Computed values

We ran HSE on the titanium tin oxide Ti₃SnO₈ (C222, orthorhombic) and found that its ρ_calc is 4.532 g/cm³, its mean nearest-neighbor separation is 1.933 Å, its lattice parameter a is 5.370 Å, its unit-cell parameter b is 9.913 Å, its c-axis lattice parameter is 5.373 Å and its average nearest-neighbor distance around Ti (CN = 6) is 1.955 Å.

When intermetallic LaYCuZn (F-43m, cubic) is calculated with PET-MAD-S 1.6 (machine-learned potential), the modulus of rigidity (Hill average) is 22.02 GPa, the Young's modulus E in the Hill approximation is 58.67 GPa, the second-order elastic constant C11 is 82.48 GPa, the second-order elastic constant C12 is 46.12 GPa, the second-order elastic constant C44 is 25.04 GPa and the Hill-averaged Poisson ratio is 0.332.

We ran GGA-PBEsol on intermetallic SrRuIrGa₂ (I-4m2, tetragonal) and found that its E_form is -0.4 eV atom⁻¹.

When the calcium titanium sulfide CaTi₂S₅ (C2, monoclinic) is calculated with r²SCAN (remark: doubtful: the gap is so narrow that the bands may be inverted), the orientationally averaged effective hole mass (harmonic average) is 1.839 m_e.

When the platinum oxide PtO₂ (P6₃mc, hexagonal) ((0001) plane strained biaxially by -2%) is calculated with HSE06+D3(BJ), the calculated smallest valence-to-conduction band gap at the same k-point is 3.558 eV.

When Hg₃Zn₃Se₅Te (P3m1, trigonal) is calculated with PET-OMAD-S (machine-learned potential), the E_form is -0.4 eV atom⁻¹.

When Ca2Co3Au (R-3m) (-2% biaxial strain in the (10-10) plane) is calculated with GGA-PBEsol, the calculated bandgap is 0.0 eV.

We ran PET-MAD-S 1.6 (machine-learned potential) on Pt2IBr3 (P1) (-3% biaxial strain in the (001) plane, other dimensions held) and found that its ΔE vs. the undeformed cell is 4.751 meV/atom and its mean biaxial stress (tension positive) is -0.923 GPa.